First-principles data

- Ga3PAsSb (P3m1): WC density of states within about 0.2 eV of the Fermi level 0.033 states/eV per atom
- rhombohedral LaYPS (R3m, #160): r²SCAN density of states within about 0.2 eV of the Fermi level 0.339 states/eV per atom, mean Fermi velocity 6.929 10⁵ m/s, Drude plasma energy (mean over directions) 4.635 eV, Drude plasma energy (in the basal plane) 4.615 eV, Drude plasma energy (along c) 4.673 eV, resistivity times mean free path, ρλ (mean over directions) 17.80 10⁻¹⁶ Ω m²